As incorporated on the Si sublattice in sinoite (Si2ON2) (in the growth that favours it most, with chemical potentials relative to the elements of 0 eV for As and -1.69 eV for Si) was studied in r2SCAN with HSE06 band edges (remark: not checked against measurements), where its formation energy at the VBM for charge state +1 equals 1.06 eV, its formation energy at the VBM for charge state 0 equals 4.78 eV, its formation energy at the VBM for charge state -1 equals 8.32 eV, its formation energy at the VBM for charge state -2 equals 14.24 eV and its midgap formation energy equals 4.37 eV.
Ir incorporated on the Ge sublattice in zinc-blende Ge0.5Si0.5 (in the growth that favours it most, with chemical potentials relative to the elements of -1.78 eV for Ir and 0 eV for Ge) was studied in r2SCAN with HSE06 band edges (remark: not checked against measurements), where its formation energy at the VBM for charge state +1 equals 1.69 eV, its formation energy at the VBM for charge state 0 equals 2.04 eV, its formation energy at the VBM for charge state -2 equals 4.11 eV, its formation energy at the VBM for charge state -3 equals 5.79 eV and its midgap formation energy equals 2.04 eV.
Zr incorporated on the W sublattice in 2H-WSe2 (in the growth that favours it most, with chemical potentials relative to the elements of -2.88 eV for Zr and 0 eV for W) was studied in r2SCAN+rVV10 with HSE06 band edges (remark: not checked against measurements), where its formation energy at the VBM for charge state -1 equals 1.89 eV, its formation energy at the VBM for charge state -2 equals 2.65 eV and its midgap formation energy equals 1.14 eV.
Interstitial Na in zinc-blende InP (space group F-43m) (in the growth that favours it most, with chemical potentials relative to the elements of -0.6 eV for Na) was studied in r2SCAN+rVV10 with HSE06 band edges (remark: a lower state may be missing; not checked against measurements), where its formation energy at the VBM for charge state +1 equals -0.19 eV and its midgap formation energy equals 0.52 eV.
N on O's site in HfO2 (space group Pca21) (on the 4a site with 3 Hf + 1 O neighbours at a mean 2.21 Å, in the growth that favours it most, with chemical potentials relative to the elements of -1.03 eV for N and -4.07 eV for O) was studied in r2SCAN with HSE06 band edges (remark: an unsure finite-size correction; not checked against measurements), where its formation energy at the VBM for charge state +5 equals -3.03 eV.
Within hybrid DFT (HSE06), interstitial P in monoclinic ordered In0.125Al0.875N (space group Cm) (an ordered alloy, with the pure elements as reservoirs) (remark: a lower state may be missing; the guest may have taken a host atom's site; an unsure finite-size correction; not checked against measurements) is found to have a formation energy at the VBM for charge state +5 of -2.75 eV.
Interstitial As in rutile GeO2 (with the pure elements as reservoirs) was studied in hybrid DFT (HSE06) (remark: a lower state may be missing; the guest may have taken a host atom's site; an unsure finite-size correction; not checked against measurements), where its formation energy at the VBM for charge state +5 equals -4.65 eV.
Interstitial F in monoclinic As2Se3 (in the growth that favours it most, with chemical potentials relative to the elements of -2.95 eV for F) was studied in r2SCAN+rVV10 with HSE06 band edges (remark: a lower state may be missing; not checked against measurements), where its formation energy at the VBM for charge state +3 equals 0.64 eV, its formation energy at the VBM for charge state +1 equals 0.59 eV, its formation energy at the VBM for charge state 0 equals 1.31 eV, its formation energy at the VBM for charge state -1 equals 1.89 eV and its midgap formation energy equals 0.89 eV.
Within r2SCAN+rVV10 with HSE06 band edges + a hydrogenic model with r2SCAN's band mass, P incorporated on the S sublattice in rhombohedral MoS2 (on the 3a site with 3 Mo neighbours at a mean 2.40 Å, in the growth that favours it most, with chemical potentials relative to the elements of -0.28 eV for P and -0.9 eV for S) (remark: not checked against measurements) is found to have a formation energy at the VBM for charge state 0 of 1.27 eV.
Cl incorporated on the Se sublattice in wurtzite CdSe (space group P6_3mc) (in the growth that favours it most, with chemical potentials relative to the elements of -2.14 eV for Cl and -1.45 eV for Se) was studied in r2SCAN+rVV10 with HSE06 band edges (remark: not checked against measurements), where its formation energy at the VBM for charge state +1 equals -0.95 eV and its midgap formation energy equals -0.16 eV.
Bi incorporated on the Ga sublattice in corundum-type Ga2O3 (in the growth that favours it most, with chemical potentials relative to the elements of -1.81 eV for Bi and -3.53 eV for Ga) was studied in r2SCAN with HSE06 band edges (remark: not checked against measurements), where its formation energy at the VBM for charge state +2 equals -2.16 eV, its formation energy at the VBM for charge state +1 equals 0.08 eV, its formation energy at the VBM for charge state 0 equals 2.54 eV and its midgap formation energy equals 2.40 eV.
Within r2SCAN with HSE06 band edges, interstitial Cr in zinc-blende BP (space group F-43m) (in the growth that favours it most, with chemical potentials relative to the elements of -0.47 eV for Cr) (remark: a lower state may be missing; the defect may not keep this charge in a larger cell; an unsure finite-size correction; not checked against measurements) is found to have a formation energy at the VBM for charge state +3 of 4.36 eV.